Calculated properties

- La2Ag4MgCd (P4/mmm): DFT-r2SCAN density 7.471 g/cm³, mean distance to the nearest neighbour 3.119 Å, lattice constant a 5.102 Å, lattice constant c 7.223 Å, mean distance from the Cd site to its 8 nearest neighbours 3.139 Å
- S1 Se1 Zn2 (No. 156): DFT-PBE density 4.587 g/cm³, mean distance to the nearest neighbour 2.392 Å, lattice constant a 3.948 Å, lattice constant c 6.484 Å, mean distance from the Zn site to its 4 nearest neighbours 2.423 Å
- Al3 Ga1 N4 (No. 8): DFT-PBEsol density 4.013 g/cm³, mean distance to the nearest neighbour 1.898 Å, lattice constant a 11.45 Å, lattice constant b 3.130 Å, lattice constant c 5.417 Å, β of the conventional cell 118.2 °
- Cl6 Cs1 Rb1 Zr1 (No. 216), +0.8% uniaxial strain parallel to [110]: DFT-PBE density 2.900 g/cm³, mean distance to the nearest neighbour 2.765 Å, shortest distance from Cs to its first shell of neighbours 3.748 Å, longest distance from Cs to its first shell of neighbours 3.781 Å, mean transverse strain -0.211 %
- Pd: DFT-PBEsol density 12.11 g/cm³, mean distance to the nearest neighbour 2.743 Å, lattice constant a 3.879 Å, mean distance from the Pd site to its 12 nearest neighbours 2.743 Å [observed: density 12 g/cm³ (near STP), a = 3.89 Å (fcc, 298 K)]
- Cd2 Hf1 O6 Sn1 (No. 83): DFT-PBEsol density 8.220 g/cm³, mean distance to the nearest neighbour 2.108 Å, lattice constant a 5.574 Å, lattice constant c 4.018 Å, mean distance from the Cd site to its 8 nearest neighbours 2.598 Å
- magnesite (MgCO3) (R-3c): DFT-PBEsol density 3.006 g/cm³, mean distance to the nearest neighbour 1.452 Å, lattice constant a 4.649 Å, mean distance from the Mg site to its 6 nearest neighbours 2.102 Å [observed: density 3.04 g/cm³ (298 K), a = 4.633, c = 15.016 Å (magnesite, synthetic)]
- CoIr3Ge2Si2 (P4mm): DFT-PBEsol density 12.59 g/cm³, mean distance to the nearest neighbour 2.428 Å, lattice constant a 4.604 Å, lattice constant c 5.208 Å, mean distance from the Ir site to its 10 nearest neighbours 2.695 Å